Relaxed structures from a DFT study of these cases:
- tricarbonyl(2,3-dimethylbutadiene)ruthenium adsorbed on Si(110), with one H on each top Si atom
- the reaction Si-H* + Ru(dmbd)(CO)3 → Si-Ru(CO)3(dmbd·H)* (Ru(dmbd)(CO)3 = tricarbonyl(2,3-dimethylbutadiene)ruthenium) on Si(110), with one H on each top Si atom
- the reaction Ru(dmbd)(CO)3 → Ru(dmbd)(CO)2* + CO (Ru(dmbd)(CO)3 = tricarbonyl(2,3-dimethylbutadiene)ruthenium) on Si(110), with one H on each top Si atom

They can include metastable forms and reference structures, such as a clean host or a free molecule. Learned potentials proposed many of the starting structures, and made any amorphous part.

A slab (C9H34O3RuSi60), relaxed in r2SCAN+rVV10 with the first 24 atoms held:
107
Lattice="11.531 0 0 0 10.8715 0 0 0 32.5" pbc="T T F"
H 0 0.874 6
H 3.844 0.874 6
H 7.687 0.874 6
H 1.922 3.203 6
H 5.766 3.203 6
H 9.609 3.203 6
H 0 6.31 6
H 3.844 6.31 6
H 7.687 6.31 6
H 1.922 8.639 6
H 5.766 8.639 6
H 9.609 8.639 6
Si 0 0 7.214
Si 3.844 0 7.214
Si 7.687 0 7.214
Si 1.922 4.077 7.214
Si 5.766 4.077 7.214
Si 9.609 4.077 7.214
Si 0 5.436 7.214
Si 3.844 5.436 7.214
Si 7.687 5.436 7.214
Si 1.922 9.513 7.214
Si 5.766 9.513 7.214
Si 9.609 9.513 7.214
Si -0.001 1.358 9.13
Si 3.844 1.359 9.129
Si 7.688 1.36 9.129
Si 1.921 2.717 9.128
Si 5.766 2.718 9.128
Si 9.61 2.718 9.128
Si 0 6.795 9.129
Si 3.844 6.796 9.127
Si 7.688 6.794 9.13
Si 1.921 8.154 9.129
Si 5.767 8.153 9.127
Si 9.609 8.154 9.13
Si 7.687 0.001 11.048
Si 11.529 -0.001 11.05
Si 1.922 4.078 11.045
Si 5.767 4.078 11.046
Si 9.609 4.077 11.047
Si 0 5.437 11.049
Si 3.844 5.436 11.044
Si 1.921 9.514 11.048
Si 5.768 9.512 11.045
Si 3.845 10.87 11.047
Si 7.689 5.436 11.051
Si 9.607 9.511 11.051
Si -0.001 1.36 12.968
Si 3.847 1.356 12.966
Si 7.687 1.358 12.97
Si 1.924 2.715 12.962
Si 5.765 2.72 12.965
Si 9.608 2.719 12.967
Si 3.846 6.799 12.959
Si 7.686 6.785 12.979
Si 11.53 6.8 12.968
Si 1.923 8.157 12.97
Si 5.771 8.155 12.965
Si 9.605 8.154 12.974
Si 1.918 4.092 14.864
Si 5.757 4.08 14.881
Si 9.611 4.078 14.883
Si 3.842 5.434 14.867
Si 7.685 5.417 14.898
Si 11.525 5.43 14.876
Si 1.926 9.525 14.882
Si 5.771 9.512 14.882
Si 9.61 9.525 14.885
Si 0.003 10.866 14.881
Si 3.854 10.86 14.878
Si 7.687 10.866 14.886
H 0.007 0.87 16.095
H 3.865 0.872 16.084
H 7.689 0.883 16.089
H 1.912 3.213 16.074
H 5.721 3.187 16.081
H 9.639 3.189 16.082
H 0.003 6.298 16.093
H 3.834 6.319 16.072
H 7.683 6.3 16.103
H 5.766 8.614 16.074
H 1.925 8.651 16.096
H 9.613 8.652 16.099
H 3.722 4.034 17.687
H 2.906 2.126 17.846
O 7.735 3.859 18.104
O 5.95 10.508 18.241
H 4.684 5.29 18.474
C 3.876 4.572 18.621
C 7.037 3.205 18.737
C 5.944 0.619 18.835
H 2.785 0.674 18.845
H 2.965 5.142 18.831
C 2.715 1.762 18.854
H 1.683 2.022 19.112
C 4.183 3.66 19.77
Ru 5.861 2.22 19.873
C 3.645 2.343 19.875
H 5.617 4.993 20.66
C 5.093 4.056 20.812
H 3.801 0.52 21.001
C 4.083 1.566 21.002
C 7.118 1.764 21.241
H 4.853 3.851 21.848
H 4.121 2.012 21.988
O 7.83 1.506 22.099

A slab (C9H34O3RuSi60), relaxed in r2SCAN+rVV10 with the first 24 atoms held:
107
Lattice="11.531 0 0 0 10.8715 0 0 0 32.5" pbc="T T F"
H 0 0.874 6
H 3.844 0.874 6
H 7.687 0.874 6
H 1.922 3.203 6
H 5.766 3.203 6
H 9.609 3.203 6
H 0 6.31 6
H 3.844 6.31 6
H 7.687 6.31 6
H 1.922 8.639 6
H 5.766 8.639 6
H 9.609 8.639 6
Si 0 0 7.214
Si 3.844 0 7.214
Si 7.687 0 7.214
Si 1.922 4.077 7.214
Si 5.766 4.077 7.214
Si 9.609 4.077 7.214
Si 0 5.436 7.214
Si 3.844 5.436 7.214
Si 7.687 5.436 7.214
Si 1.922 9.513 7.214
Si 5.766 9.513 7.214
Si 9.609 9.513 7.214
Si 0 1.361 9.128
Si 3.844 1.359 9.129
Si 7.687 1.359 9.129
Si 1.923 2.718 9.129
Si 5.766 2.718 9.13
Si 9.608 2.718 9.129
Si 0 6.795 9.129
Si 3.845 6.795 9.128
Si 7.686 6.794 9.129
Si 1.922 8.153 9.127
Si 5.766 8.155 9.13
Si 9.609 8.153 9.126
Si -0.001 0.002 11.046
Si 1.924 4.075 11.049
Si 9.608 4.077 11.048
Si 0.001 5.433 11.047
Si 3.846 5.435 11.047
Si 7.685 5.435 11.049
Si 1.922 9.515 11.043
Si 5.766 9.515 11.049
Si 9.608 9.515 11.041
Si 3.845 0.002 11.05
Si 7.687 0.003 11.05
Si 5.765 4.073 11.053
Si 3.845 1.353 12.977
Si 7.688 1.36 12.973
Si 11.53 1.36 12.967
Si 1.923 2.715 12.969
Si 5.765 2.719 12.979
Si 9.609 2.721 12.969
Si 3.845 6.798 12.964
Si 7.687 6.797 12.966
Si 11.53 6.793 12.963
Si 1.92 8.152 12.956
Si 5.767 8.159 12.972
Si 9.61 8.154 12.956
Si 1.919 4.085 14.877
Si 5.766 4.092 14.891
Si 9.609 4.089 14.88
Si 0 5.431 14.878
Si 3.839 5.43 14.872
Si 7.689 5.435 14.88
Si 1.913 9.513 14.866
Si 5.773 9.528 14.886
Si 9.613 9.512 14.868
Si 3.837 10.854 14.89
Si 7.699 10.864 14.885
Si 11.528 10.861 14.873
H 0.001 0.857 16.091
H 3.815 0.861 16.098
H 7.713 0.866 16.097
H 1.925 3.217 16.095
H 5.763 3.222 16.106
H 9.609 3.215 16.094
H 0.003 6.305 16.092
H 3.819 6.312 16.08
H 7.7 6.317 16.089
H 1.887 8.623 16.065
H 5.799 8.644 16.093
H 9.623 8.62 16.063
H 4.015 8.29 17.538
H 5.567 6.885 17.708
O 5.696 1.037 18.206
H 3.144 9.602 18.343
C 3.513 8.582 18.46
H 2.64 7.933 18.581
O 8.962 8.76 18.624
C 5.717 6.489 18.712
H 5.06 5.62 18.828
H 6.744 6.135 18.792
C 5.958 0.129 18.856
C 7.968 9.069 19.108
C 4.394 8.473 19.666
C 5.422 7.492 19.786
Ru 6.329 9.506 19.987
H 3.595 10.235 20.603
C 4.27 9.401 20.759
H 7.085 6.907 21.016
C 6.211 7.547 20.987
C 7.053 10.453 21.483
H 4.3 9.044 21.781
H 5.729 7.678 21.948
O 7.45 0.118 22.413

A slab (C9H34O3RuSi60), relaxed in r2SCAN+rVV10 with the first 24 atoms held:
107
Lattice="11.531 0 0 0 10.8715 0 0 0 32.5" pbc="T T F"
H 0 0.874 6
H 3.844 0.874 6
H 7.687 0.874 6
H 1.922 3.203 6
H 5.766 3.203 6
H 9.609 3.203 6
H 0 6.31 6
H 3.844 6.31 6
H 7.687 6.31 6
H 1.922 8.639 6
H 5.766 8.639 6
H 9.609 8.639 6
Si 0 0 7.214
Si 3.844 0 7.214
Si 7.687 0 7.214
Si 1.922 4.077 7.214
Si 5.766 4.077 7.214
Si 9.609 4.077 7.214
Si 0 5.436 7.214
Si 3.844 5.436 7.214
Si 7.687 5.436 7.214
Si 1.922 9.513 7.214
Si 5.766 9.513 7.214
Si 9.609 9.513 7.214
Si 0 1.36 9.129
Si 3.844 1.359 9.128
Si 7.687 1.361 9.123
Si 1.922 2.719 9.13
Si 5.765 2.719 9.129
Si 9.609 2.719 9.129
Si 0.001 6.795 9.128
Si 3.844 6.795 9.129
Si 7.687 6.795 9.13
Si 1.922 8.154 9.129
Si 5.765 8.153 9.129
Si 9.61 8.153 9.128
Si 0 -0.001 11.047
Si 1.923 4.079 11.049
Si 5.765 4.079 11.049
Si 9.609 4.08 11.049
Si 0.001 5.436 11.048
Si 1.922 9.511 11.049
Si 5.765 9.511 11.049
Si 9.609 9.511 11.048
Si 3.844 10.87 11.046
Si 7.687 10.869 11.035
Si 3.845 5.439 11.051
Si 7.686 5.439 11.053
Si 7.689 1.356 12.946
Si 0 1.361 12.965
Si 3.842 1.359 12.963
Si 1.922 2.72 12.968
Si 5.766 2.715 12.965
Si 9.608 2.718 12.965
Si 0 6.791 12.97
Si 3.847 6.798 12.973
Si 7.684 6.796 12.977
Si 1.921 8.152 12.97
Si 5.766 8.164 12.979
Si 9.61 8.151 12.969
Si 3.837 0.002 14.879
Si 7.696 0.001 14.859
Si 1.922 4.084 14.882
Si 5.763 4.08 14.879
Si 9.608 4.077 14.883
Si 3.844 5.427 14.882
Si 7.687 5.422 14.887
Si 11.529 5.423 14.881
Si 1.922 9.522 14.879
Si 5.766 9.54 14.892
Si 9.612 9.525 14.874
Si 0.003 10.867 14.876
H 7.731 0.921 16.029
H 0.004 0.873 16.087
H 3.81 0.891 16.079
H 1.924 3.208 16.094
H 5.753 3.202 16.09
H 9.608 3.198 16.093
H 3.849 6.298 16.097
H 7.685 6.295 16.103
H 11.526 6.298 16.094
H 1.922 8.652 16.095
H 5.765 8.656 16.097
H 9.61 8.655 16.092
H 5.775 1.125 17.626
H 7.275 2.414 17.819
H 7.673 8.719 17.859
H 10.172 0.032 18.138
C 5.88 0.341 18.367
H 5.033 10.535 18.413
C 7.918 2.087 18.628
C 7.173 10.642 18.635
C 8.251 0.694 18.769
C 7.347 9.162 18.806
H 8.701 2.794 18.879
C 9.653 0.263 19.075
H 6.399 8.694 19.072
H 10.204 1.069 19.56
H 8.084 8.905 19.564
H 9.702 10.251 19.709
Ru 6.665 1.232 20.221
O 4.679 3.553 20.245
C 5.419 2.68 20.287
C 5.751 10.857 21.349
C 7.853 1.784 21.613
O 5.191 10.088 21.986
O 8.597 2.127 22.414

A slab (C9H34O3RuSi60), relaxed in r2SCAN+rVV10 with the first 24 atoms held:
107
Lattice="11.531 0 0 0 10.8715 0 0 0 32.5" pbc="T T F"
H 0 0.874 6
H 3.844 0.874 6
H 7.687 0.874 6
H 1.922 3.203 6
H 5.766 3.203 6
H 9.609 3.203 6
H 0 6.31 6
H 3.844 6.31 6
H 7.687 6.31 6
H 1.922 8.639 6
H 5.766 8.639 6
H 9.609 8.639 6
Si 0 0 7.214
Si 3.844 0 7.214
Si 7.687 0 7.214
Si 1.922 4.077 7.214
Si 5.766 4.077 7.214
Si 9.609 4.077 7.214
Si 0 5.436 7.214
Si 3.844 5.436 7.214
Si 7.687 5.436 7.214
Si 1.922 9.513 7.214
Si 5.766 9.513 7.214
Si 9.609 9.513 7.214
Si 0 1.36 9.129
Si 3.843 1.36 9.129
Si 7.687 1.36 9.129
Si 1.921 2.719 9.13
Si 5.765 2.718 9.129
Si 9.609 2.718 9.129
Si 0 6.794 9.13
Si 3.843 6.795 9.129
Si 7.687 6.795 9.129
Si 1.921 8.153 9.128
Si 5.765 8.153 9.127
Si 9.609 8.153 9.128
Si -0.001 0.002 11.049
Si 3.842 0.002 11.049
Si 7.686 0.002 11.048
Si 5.765 4.077 11.048
Si 3.843 5.435 11.048
Si 7.688 5.435 11.048
Si 1.921 9.514 11.046
Si 5.764 9.515 11.042
Si 9.608 9.515 11.045
Si 1.921 4.076 11.051
Si 9.609 4.074 11.05
Si 11.529 5.435 11.05
Si -0.001 1.356 12.973
Si 3.843 1.357 12.973
Si 7.684 1.359 12.971
Si 1.92 2.717 12.973
Si 5.763 2.719 12.969
Si 9.608 2.718 12.973
Si 3.845 6.795 12.966
Si 7.685 6.798 12.964
Si 11.529 6.798 12.969
Si 1.923 8.152 12.962
Si 5.764 8.159 12.959
Si 9.607 8.158 12.965
Si 1.92 4.088 14.883
Si 5.764 4.086 14.879
Si 9.605 4.088 14.884
Si 3.843 5.43 14.88
Si 7.684 5.431 14.874
Si 11.528 5.431 14.88
Si 1.926 9.513 14.873
Si 5.765 9.511 14.878
Si 9.601 9.532 14.871
Si 0.005 10.857 14.884
Si 3.846 10.858 14.884
Si 7.678 10.868 14.885
H 0.018 0.862 16.093
H 3.842 0.857 16.099
H 7.683 0.876 16.094
H 1.918 3.217 16.098
H 5.768 3.214 16.094
H 9.603 3.215 16.096
H 3.845 6.303 16.094
H 7.679 6.31 16.084
H 11.529 6.309 16.093
H 1.935 8.628 16.079
H 5.761 8.607 16.064
H 9.579 8.646 16.074
H 11.25 8.537 17.641
H 9.57 7.301 17.751
O 10.17 1.575 18.311
O 6.424 9.941 18.406
H 0.761 9.672 18.508
C 0.214 8.732 18.591
H 8.134 6.904 18.703
C 9.218 7.015 18.741
H 0.953 7.939 18.75
C 9.731 0.696 18.904
H 9.638 6.03 18.972
C 7.419 10.019 18.972
C 10.795 8.778 19.749
C 9.612 7.985 19.813
Ru 9.048 10.132 19.964
H 0.295 10.385 20.738
C 11.012 9.678 20.85
H 7.801 7.705 20.936
C 8.771 8.189 20.961
C 8.403 0.301 21.43
H 10.862 9.336 21.867
H 9.207 8.247 21.951
O 8.042 0.886 22.345

A slab (C9H34O3RuSi60), relaxed in r2SCAN+rVV10 with the first 24 atoms held:
107
Lattice="11.531 0 0 0 10.8715 0 0 0 32.5" pbc="T T F"
H 0 0.874 6
H 3.844 0.874 6
H 7.687 0.874 6
H 1.922 3.203 6
H 5.766 3.203 6
H 9.609 3.203 6
H 0 6.31 6
H 3.844 6.31 6
H 7.687 6.31 6
H 1.922 8.639 6
H 5.766 8.639 6
H 9.609 8.639 6
Si 0 0 7.214
Si 3.844 0 7.214
Si 7.687 0 7.214
Si 1.922 4.077 7.214
Si 5.766 4.077 7.214
Si 9.609 4.077 7.214
Si 0 5.436 7.214
Si 3.844 5.436 7.214
Si 7.687 5.436 7.214
Si 1.922 9.513 7.214
Si 5.766 9.513 7.214
Si 9.609 9.513 7.214
Si 0 1.358 9.13
Si 3.843 1.358 9.129
Si 7.687 1.358 9.129
Si 1.921 2.718 9.129
Si 5.765 2.716 9.124
Si 9.609 2.718 9.129
Si 0 6.795 9.129
Si 3.843 6.796 9.128
Si 7.688 6.796 9.129
Si 1.921 8.154 9.129
Si 5.765 8.154 9.13
Si 9.609 8.154 9.129
Si 1.922 4.079 11.047
Si 5.765 4.08 11.036
Si 9.609 4.079 11.047
Si 0 5.438 11.049
Si 3.843 5.439 11.048
Si 7.687 5.438 11.048
Si 1.921 9.511 11.049
Si -0.001 10.869 11.049
Si 3.843 10.869 11.048
Si 7.687 10.87 11.048
Si 5.765 9.51 11.053
Si 9.608 9.51 11.05
Si 5.764 2.721 12.948
Si 0 1.358 12.968
Si 3.844 1.361 12.964
Si 7.686 1.362 12.963
Si 1.92 2.718 12.965
Si 9.609 2.718 12.964
Si 3.843 6.792 12.974
Si 7.685 6.79 12.975
Si 11.53 6.797 12.97
Si 1.923 8.154 12.971
Si 5.765 8.154 12.978
Si 9.606 8.153 12.973
Si 7.69 0.003 14.88
Si 1.916 4.085 14.876
Si 5.758 4.07 14.865
Si 9.612 4.077 14.879
Si 3.843 5.421 14.885
Si 7.684 5.411 14.883
Si 11.527 5.428 14.879
Si 1.923 9.523 14.881
Si 5.768 9.53 14.889
Si 9.607 9.524 14.882
Si 0 10.864 14.881
Si 3.843 10.87 14.878
H 5.744 3.146 16.036
H 0.001 0.868 16.094
H 3.836 0.878 16.09
H 7.7 0.889 16.086
H 1.905 3.202 16.083
H 9.626 3.194 16.084
H 3.845 6.298 16.094
H 7.686 6.289 16.094
H 11.528 6.3 16.094
H 1.929 8.651 16.096
H 5.767 8.66 16.106
H 9.602 8.653 16.098
H 7.684 4.111 17.744
H 6.143 5.355 17.82
H 5.85 0.795 17.914
H 3.309 2.854 18.028
C 7.558 3.336 18.491
H 8.418 2.683 18.593
C 5.456 5.024 18.592
C 6.268 2.733 18.691
C 5.158 3.626 18.745
H 4.641 5.714 18.778
C 6.122 1.252 18.872
C 3.755 3.155 18.983
H 7.066 0.808 19.187
H 3.143 3.962 19.388
H 5.354 0.983 19.597
H 3.697 2.304 19.659
Ru 6.639 4.238 20.276
C 7.834 5.725 20.393
O 8.547 6.621 20.387
C 7.523 3.04 21.476
C 5.352 4.777 21.583
O 8.065 2.298 22.16
O 4.55 5.104 22.333

A slab (C9H34O3RuSi60), relaxed in r2SCAN+rVV10 with the first 24 atoms held:
107
Lattice="11.531 0 0 0 10.8715 0 0 0 32.5" pbc="T T F"
H 0 0.874 6
H 3.844 0.874 6
H 7.687 0.874 6
H 1.922 3.203 6
H 5.766 3.203 6
H 9.609 3.203 6
H 0 6.31 6
H 3.844 6.31 6
H 7.687 6.31 6
H 1.922 8.639 6
H 5.766 8.639 6
H 9.609 8.639 6
Si 0 0 7.214
Si 3.844 0 7.214
Si 7.687 0 7.214
Si 1.922 4.077 7.214
Si 5.766 4.077 7.214
Si 9.609 4.077 7.214
Si 0 5.436 7.214
Si 3.844 5.436 7.214
Si 7.687 5.436 7.214
Si 1.922 9.513 7.214
Si 5.766 9.513 7.214
Si 9.609 9.513 7.214
Si 0 1.359 9.129
Si 3.844 1.36 9.129
Si 7.687 1.36 9.129
Si 1.922 2.717 9.128
Si 5.766 2.718 9.13
Si 9.609 2.718 9.129
Si 0 6.795 9.128
Si 3.843 6.796 9.126
Si 7.687 6.795 9.128
Si 1.922 8.154 9.13
Si 5.766 8.153 9.127
Si 9.609 8.155 9.13
Si 0 0.001 11.049
Si 3.844 0.002 11.049
Si 7.686 0.003 11.05
Si 1.922 4.074 11.048
Si 9.61 4.075 11.049
Si 0.001 5.435 11.046
Si 3.843 5.434 11.042
Si 7.688 5.434 11.046
Si 1.922 9.515 11.049
Si 5.765 9.515 11.044
Si 9.608 9.515 11.049
Si 5.765 4.076 11.051
Si 0.001 1.355 12.972
Si 3.845 1.352 12.976
Si 7.684 1.359 12.974
Si 1.924 2.714 12.968
Si 5.762 2.722 12.978
Si 9.609 2.714 12.969
Si 0.001 6.795 12.963
Si 3.843 6.801 12.953
Si 7.688 6.797 12.96
Si 1.921 8.158 12.97
Si 5.766 8.158 12.962
Si 9.61 8.155 12.967
Si 1.918 4.088 14.874
Si 5.762 4.102 14.886
Si 9.609 4.085 14.875
Si 3.833 5.442 14.864
Si 7.693 5.435 14.872
Si 11.527 5.43 14.874
Si 1.925 9.516 14.891
Si 5.768 9.512 14.881
Si 9.611 9.516 14.883
Si 0.002 10.858 14.884
Si 3.848 10.859 14.892
Si 7.688 10.858 14.883
H 3.85 0.878 16.092
H 7.685 0.86 16.097
H 11.529 0.863 16.095
H 1.927 3.215 16.089
H 5.758 3.236 16.106
H 9.605 3.217 16.093
H 3.809 6.341 16.062
H 7.712 6.319 16.076
H 11.525 6.308 16.079
H 1.922 8.635 16.1
H 5.783 8.611 16.073
H 9.61 8.64 16.095
H 5.517 5.836 17.606
H 3.858 4.565 17.75
O 4.297 9.667 18.266
C 6.035 6.017 18.546
O 0.656 7.037 18.543
H 6.572 6.963 18.463
C 3.563 4.24 18.747
H 6.783 5.227 18.673
H 2.485 4.077 18.752
H 4.04 3.272 18.934
C 3.922 8.78 18.89
C 1.672 7.161 19.06
C 5.113 6.037 19.728
C 3.956 5.209 19.819
Ru 3.331 7.336 19.991
H 6.122 7.674 20.69
C 5.333 6.943 20.823
H 2.187 4.869 20.993
C 3.143 5.382 20.992
C 2.705 8.368 21.472
H 5.22 6.598 21.844
H 3.605 5.45 21.969
O 2.358 8.954 22.392

A slab (C9H34O3RuSi60), relaxed in r2SCAN+rVV10 with the first 24 atoms held:
107
Lattice="11.531 0 0 0 10.8715 0 0 0 32.5" pbc="T T F"
H 0 0.874 6
H 3.844 0.874 6
H 7.687 0.874 6
H 1.922 3.203 6
H 5.766 3.203 6
H 9.609 3.203 6
H 0 6.31 6
H 3.844 6.31 6
H 7.687 6.31 6
H 1.922 8.639 6
H 5.766 8.639 6
H 9.609 8.639 6
Si 0 0 7.214
Si 3.844 0 7.214
Si 7.687 0 7.214
Si 1.922 4.077 7.214
Si 5.766 4.077 7.214
Si 9.609 4.077 7.214
Si 0 5.436 7.214
Si 3.844 5.436 7.214
Si 7.687 5.436 7.214
Si 1.922 9.513 7.214
Si 5.766 9.513 7.214
Si 9.609 9.513 7.214
Si 3.845 1.368 9.122
Si 7.693 1.352 9.133
Si 11.524 1.354 9.128
Si 1.914 2.717 9.128
Si 5.775 2.719 9.131
Si 9.607 2.718 9.127
Si 3.846 6.795 9.125
Si 7.695 6.799 9.126
Si 11.521 6.799 9.126
Si 1.919 8.146 9.115
Si 5.769 8.15 9.118
Si 9.608 8.168 9.167
Si 1.909 4.092 11.036
Si 5.78 4.083 11.049
Si 9.604 4.073 11.047
Si 3.846 5.426 11.036
Si 11.514 5.448 11.046
Si 7.699 5.452 11.049
Si 1.919 9.514 11.017
Si 5.769 9.513 11.026
Si 3.844 10.866 11.024
Si 11.524 10.866 11.047
Si 9.61 9.498 11.143
Si 7.696 10.865 11.056
Si 3.837 1.374 12.922
Si 1.92 2.722 12.939
Si 3.841 6.787 12.946
Si 1.922 8.147 12.917
Si 5.758 8.145 12.929
Si 7.688 1.332 12.984
Si 0.006 1.358 12.956
Si 5.772 2.704 12.956
Si 9.607 2.705 12.962
Si 7.7 6.813 12.974
Si 11.521 6.808 12.969
Si 9.614 8.187 13.157
Si 3.818 0.016 14.818
Si 0.035 5.41 14.849
Si 7.671 5.407 14.846
Si 1.919 9.523 14.8
Si 5.715 9.53 14.808
Si 1.944 4.063 14.859
Si 5.757 4.064 14.866
Si 9.617 4.09 14.863
Si 3.849 5.425 14.862
Si 7.681 10.826 14.899
Si 11.525 10.869 14.866
Si 9.633 9.511 15.205
H 0.146 0.905 16.05
H 3.822 0.865 16.049
H 1.994 8.588 15.959
H 5.559 8.624 15.983
H 7.515 0.88 16.063
H 1.942 3.194 16.076
H 5.754 3.206 16.091
H 9.616 3.224 16.084
H 0.091 6.294 16.055
H 3.846 6.288 16.084
H 7.628 6.282 16.054
H 7.372 8.473 16.796
H 9.65 7.109 17.152
H 9.775 5.447 17.384
C 7.675 8.571 17.839
Ru 9.796 8.94 17.779
C 9.569 10.765 17.845
C 0.219 9.073 17.945
O 9.435 1.025 17.97
C 9.562 6.341 17.983
H 7.101 9.407 18.246
H 7.904 4.161 18.322
H 5.229 7.453 18.327
O 1.287 9.216 18.321
C 8.195 6.26 18.597
C 7.345 7.302 18.565
H 10.374 6.4 18.708
C 7.901 4.895 19.137
C 5.955 7.275 19.128
H 6.942 4.827 19.643
H 5.696 6.341 19.62
C 9.61 8.823 19.697
H 8.679 4.575 19.838
H 5.824 8.089 19.847
O 9.456 8.903 20.825

A slab (C8H34O2RuSi60), relaxed in r2SCAN+rVV10 with the first 24 atoms held:
105
Lattice="11.531 0 0 0 10.8715 0 0 0 32.5" pbc="T T F"
H 0 0.874 6
H 3.844 0.874 6
H 7.687 0.874 6
H 1.922 3.203 6
H 5.766 3.203 6
H 9.609 3.203 6
H 0 6.31 6
H 3.844 6.31 6
H 7.687 6.31 6
H 1.922 8.639 6
H 5.766 8.639 6
H 9.609 8.639 6
Si 0 0 7.214
Si 3.844 0 7.214
Si 7.687 0 7.214
Si 1.922 4.077 7.214
Si 5.766 4.077 7.214
Si 9.609 4.077 7.214
Si 0 5.436 7.214
Si 3.844 5.436 7.214
Si 7.687 5.436 7.214
Si 1.922 9.513 7.214
Si 5.766 9.513 7.214
Si 9.609 9.513 7.214
Si 3.843 1.365 9.126
Si 7.692 1.356 9.128
Si 11.528 1.356 9.126
Si 1.916 2.722 9.132
Si 5.77 2.718 9.13
Si 9.611 2.717 9.125
Si 3.843 6.793 9.126
Si 7.694 6.799 9.122
Si 11.526 6.798 9.13
Si 1.922 8.149 9.121
Si 5.766 8.149 9.12
Si 9.61 8.165 9.157
Si 3.844 -0.001 11.037
Si 5.774 4.088 11.044
Si 9.612 4.074 11.044
Si 3.842 5.429 11.042
Si 7.699 5.445 11.037
Si 1.924 9.508 11.033
Si 5.766 9.512 11.028
Si 0.001 10.861 11.038
Si 7.69 10.865 11.044
Si 1.908 4.086 11.052
Si 11.518 5.453 11.059
Si 9.611 9.506 11.115
Si 3.846 1.377 12.942
Si 9.617 2.691 12.947
Si 1.923 8.142 12.944
Si 5.767 8.146 12.935
Si 0.005 1.331 12.956
Si 7.681 1.357 12.953
Si 1.915 2.715 12.963
Si 5.77 2.729 12.962
Si 3.845 6.789 12.956
Si 7.704 6.807 12.953
Si 11.514 6.808 12.993
Si 9.603 8.198 13.11
Si 3.835 0.01 14.839
Si 7.713 5.404 14.824
Si 1.941 9.511 14.837
Si 5.747 9.535 14.818
Si 7.655 0.026 14.887
Si 1.934 4.075 14.879
Si 5.772 4.092 14.879
Si 9.622 4.051 14.851
Si 0.005 5.401 14.874
Si 3.848 5.432 14.874
Si 0.013 10.845 14.882
Si 9.57 9.57 15.118
H 0.148 0.911 16.034
H 7.791 6.304 16.006
H 2.019 8.627 16.032
H 5.696 8.639 16.011
H 3.844 0.861 16.069
H 7.547 0.945 16.061
H 1.944 3.204 16.095
H 5.775 3.223 16.096
H 9.598 3.191 16.074
H 11.507 6.25 16.101
H 3.841 6.308 16.087
H 9.24 8.314 16.189
H 6.272 7.241 17.39
H 6.704 9.617 17.688
C 9.899 0.05 17.846
C 11.35 8.347 17.817
Ru 9.599 9.056 17.752
O 9.984 1.167 18.093
O 0.839 7.906 18.114
H 7.294 6.009 18.15
C 6.819 6.977 18.293
C 7.505 9.432 18.394
C 7.765 8.057 18.706
H 9.225 5.688 18.966
H 6.079 6.868 19.095
H 7.574 10.184 19.172
C 8.938 7.78 19.454
C 9.4 6.391 19.779
C 9.665 8.943 19.898
H 10.466 6.39 20.007
H 9.121 9.773 20.335
H 10.629 8.766 20.364
H 8.875 6.019 20.664

A slab (C8H34O2RuSi60), relaxed in r2SCAN+rVV10 with the first 24 atoms held:
105
Lattice="11.531 0 0 0 10.8715 0 0 0 32.5" pbc="T T F"
H 0 0.874 6
H 3.844 0.874 6
H 7.687 0.874 6
H 1.922 3.203 6
H 5.766 3.203 6
H 9.609 3.203 6
H 0 6.31 6
H 3.844 6.31 6
H 7.687 6.31 6
H 1.922 8.639 6
H 5.766 8.639 6
H 9.609 8.639 6
Si 0 0 7.214
Si 3.844 0 7.214
Si 7.687 0 7.214
Si 1.922 4.077 7.214
Si 5.766 4.077 7.214
Si 9.609 4.077 7.214
Si 0 5.436 7.214
Si 3.844 5.436 7.214
Si 7.687 5.436 7.214
Si 1.922 9.513 7.214
Si 5.766 9.513 7.214
Si 9.609 9.513 7.214
Si 3.843 1.365 9.126
Si 7.692 1.356 9.128
Si 11.529 1.356 9.126
Si 1.916 2.721 9.132
Si 5.77 2.718 9.13
Si 9.611 2.717 9.125
Si 3.843 6.793 9.126
Si 7.694 6.799 9.122
Si 11.526 6.797 9.131
Si 1.922 8.149 9.121
Si 5.766 8.148 9.119
Si 9.61 8.164 9.158
Si 5.774 4.087 11.044
Si 9.613 4.073 11.044
Si 3.842 5.429 11.042
Si 7.7 5.445 11.037
Si 1.924 9.507 11.033
Si 5.766 9.512 11.028
Si 0.001 10.861 11.038
Si 3.845 10.87 11.037
Si 7.69 10.865 11.044
Si 1.909 4.085 11.052
Si 11.518 5.452 11.059
Si 9.611 9.506 11.116
Si 3.846 1.376 12.942
Si 9.618 2.69 12.947
Si 1.923 8.142 12.943
Si 5.768 8.145 12.935
Si 0.006 1.33 12.956
Si 7.681 1.356 12.953
Si 1.916 2.714 12.963
Si 5.77 2.729 12.962
Si 3.845 6.788 12.955
Si 7.705 6.806 12.953
Si 11.514 6.808 12.993
Si 9.603 8.197 13.112
Si 3.836 0.009 14.839
Si 7.714 5.403 14.823
Si 1.941 9.511 14.837
Si 5.747 9.533 14.818
Si 7.655 0.025 14.886
Si 9.623 4.05 14.85
Si 1.935 4.074 14.879
Si 5.772 4.092 14.879
Si 0.006 5.4 14.873
Si 3.848 5.431 14.874
Si 0.014 10.844 14.882
Si 9.57 9.568 15.12
H 0.149 0.909 16.034
H 7.794 6.303 16.004
H 2.019 8.626 16.032
H 5.695 8.637 16.01
H 3.845 0.86 16.069
H 7.546 0.943 16.061
H 1.944 3.203 16.094
H 5.776 3.223 16.096
H 9.599 3.19 16.073
H 11.509 6.247 16.102
H 3.841 6.307 16.087
H 9.234 8.304 16.189
H 6.274 7.224 17.386
Ru 9.596 9.046 17.747
H 6.701 9.6 17.685
C 9.89 0.041 17.843
C 11.35 8.341 17.811
O 9.97 1.16 18.084
H 7.294 5.992 18.148
O 0.839 7.903 18.11
C 6.82 6.96 18.29
C 7.503 9.416 18.391
C 7.766 8.041 18.702
H 9.223 5.674 18.961
H 6.08 6.853 19.091
H 7.571 10.168 19.169
C 8.939 7.767 19.45
C 9.407 6.379 19.772
C 9.666 8.93 19.894
H 10.475 6.379 19.987
H 9.12 9.76 20.331
H 10.63 8.754 20.358
H 8.892 6.006 20.663
